DFT results

3R-CuScO2, +4.5% (11-20) biaxial strain, out-of-plane dimension fixed | HSE | electron effective mass m*: 0.66 m_e
Cu2GaAlO4 in P-3m1, +1.6% biaxial strain in the (0001) plane | GGA-PBEsol | electron effective mass m*: 0.56 m_e
SnSi4O9 in C2, at 3 GPa | MGGAC (remark: doubtful) | electron effective mass m*: 1.34 m_e
M-fergusonite NbLuO4, uniaxially strained by -2% along [010] | HSE12s+SOC (remark: doubtful) | electron effective mass m*: 1.46 m_e
NiRbCsH4 in I-4m2, with the lattice vectors of CsRbPdH4 | GGA-PBEsol | electron effective mass m*: 0.71 m_e
Ga3Mg3Si2SbO14 in P321 | GGA-PBEsol | electron effective mass m*: 0.37 m_e
ZrTeS4 in P2/m | r2SCAN+rVV10 (remark: doubtful) | electron effective mass m*: 0.50 m_e
InCuBr4 in C2/m | rev-vdW-DF2 (remark: doubtful: the gap is so narrow that the bands may be inverted) | electron effective mass m*: 0.37 m_e
TaF5 in P4/n | r2SCAN+D3(BJ) | electron effective mass m*: 2.36 m_e
Hg4SnZnS2Se4 in Cm | r²SCAN | electron effective mass m*: 0.30 m_e
RbTlSc2S4 in P-6m2 | TM | electron effective mass m*: 0.78 m_e
Rb2Cs4SbP in P-6m2 | r²SCAN | electron effective mass m*: 0.19 m_e
C4H8CuN2O4 in P21/c, at p = 2 GPa | r2SCAN+D3(BJ) (remark: doubtful) | electron effective mass m*: 4.60 m_e
Ta3Pb4NaO12 in Im-3m, with the lattice vectors of NaBa4Ta3O12 | r²SCAN | electron effective mass m*: 0.29 m_e
Lu4SrBa2O9 in R32, at p = 15 GPa | GGA-PBEsol (remark: doubtful) | electron effective mass m*: 0.54 m_e
SrCdPBr in R3m | r²SCAN | electron effective mass m*: 0.19 m_e
In3Sc2N5 in C2/m, +1% uniaxial strain along [001] | r²SCAN | electron effective mass m*: 0.20 m_e
C18H10Cl2 in P-1 | HISS (remark: doubtful) | electron effective mass m*: 3.75 m_e
CaPb2Te3 in Immm, -1% uniaxial strain along [010] | GGA-PBEsol | electron effective mass m*: 0.15 m_e
BeCd2Mg3Se6 in P3m1 | SG4 | electron effective mass m*: 0.15 m_e
Pb3Nb2O8 in R-3m, on the lattice of Ba3Nb2O8 | GGA-PBEsol | electron effective mass m*: 1.62 m_e
In2Ca3O6 in I4/mmm | GGA-PBEsol | electron effective mass m*: 0.30 m_e
Rb2SiAsP in Ima2, with the lattice vectors of K2SiAsP | PBEsol+D3 | electron effective mass m*: 0.61 m_e
GeP4S7 in P-3m1 | GLLB-SC | electron effective mass m*: 0.35 m_e